Computed values

1. BiAs3Se3O4 in No. 38: SCAN+rVV10 (remark: doubtful: it includes the strain energy of another functional's geometry) Bi4Se3O4–As4Se3O4 mixing energy (Amm2 endmembers as reference) 28.65 meV atom⁻¹